diffusion of the Ge interstitial or interstitialcy along the Σ19 (331)[1-10] symmetric tilt grain boundary in diamond-cubic Si, defect charge 0
functional: DFT-PBEsol
remark: not checked against measurements
energy of segregation of the defect from the Si bulk (negative when exothermic): -1.14 eV